First-principles data

Compound  Space group  System  Functional  Remark  Result
orthorhombic AsInO3  Pna21, orthorhombic  -  SCAN+rVV10  doubtful  harmonic mean of the directional hole effective masses 1.683 mₑ
monoclinic K3MgCuBiO6  C2, monoclinic  -  r2SCAN meta-GGA  doubtful  harmonic mean of the directional hole effective masses 6.257 mₑ
orthorhombic B4PAsSb2  Amm2, orthorhombic  -  DFT (PBEsol)  -  longitudinal wave velocity of the polycrystalline aggregate 7.037 km s⁻¹; speed of sound (shear waves, polycrystal) 4.433 km s⁻¹; Debye temperature (elastic) 587.6 K
trigonal Ni2Sn3  P-3m1, trigonal  on the lattice of Ni2In3  DFT (PBEsol)  -  average DOS within approximately ±0.2 eV of the Fermi level 0.490 states/eV per atom; Drude ħω_p (rms average over x, y and z) 5.627 eV; free-carrier plasma energy in the ab plane 5.421 eV; unscreened plasma frequency along c 6.018 eV; ⟨ρλ⟩ (orientational average) 10.86 10⁻¹⁶ Ω m²; in-plane ρλ product 11.85 10⁻¹⁶ Ω m²
tetragonal LaCo2Si2  I4/mmm, tetragonal  on the lattice of LaOs2Si2  HSE06 hybrid DFT  -  average DOS within approximately ±0.2 eV of the Fermi level 0.282 states/eV per atom; spin polarization ratio near the Fermi energy 3.18 %; largest single-site spin moment (m_max) 1.802 μB
Ca3Sc4O9  R3  -  DFT (PBEsol)  -  cell volume per atom 12.7 Å³/atom
triclinic Mg2Si3GeO10  P-1, triclinic  -  HSE06+BSE  -  binding energy of the lowest zero-momentum exciton 0.962 eV; n(589 nm) with excitonic effects 1.793
tetragonal Mg5PdIn  P4/mmm, tetragonal  -  PBEsol+SOC  -  average DOS within approximately ±0.2 eV of the Fermi level 0.336 states/eV per atom